Calculated properties

When FeGaF₅ (C2/m, No. 12) is calculated with r2SCAN+U, the net magnetic moment μ is 0.00 μB per atom. We ran optB86b-vdW on (NH₄)₂PbBiTe₂F₃ (R3m, No. 160) and found that its net magnetic moment μ is 0.00 μB per atom. We ran PBEsol on Ti₄Pt₃ (I4/mmm, No. 139) and found that its net magnetic moment μ is 0.00 μB per atom. We ran r2SCANh on CsCu2VTe4 (Ama2) and found that its net magnetic moment μ is 0.00 μB per atom. When CdHfN2 (P3m1) is calculated with r2SCAN, the net magnetic moment μ is 0.00 μB per atom. We ran HSE06 on Pb3HfO8 (C2/m) and found that its net magnetic moment μ is 0.00 μB per atom. When SrLaAuTe₃ (Pnma, No. 62) is calculated with r2SCAN, the net magnetic moment μ is 0.00 μB per atom. When CdAlAsSe (R3m) is calculated with HSE06, the net magnetic moment μ is 0.00 μB per atom. We ran r2SCAN on Rh₆VO₄(PO₄)₅ (Amm2, No. 38) and found that its net magnetic moment μ is 0.00 μB per atom. We ran r2SCAN on Li₂PtIn (P6₃/mmc, No. 194) and found that its net magnetic moment μ is 0.00 μB per atom. When BeTeO₄ (I-4, No. 82) is calculated with r2SCAN, the net magnetic moment μ is 0.00 μB per atom. We ran r2SCAN on ZnAlGe₅P₃ (Imm2, No. 44) and found that its net magnetic moment μ is 0.00 μB per atom.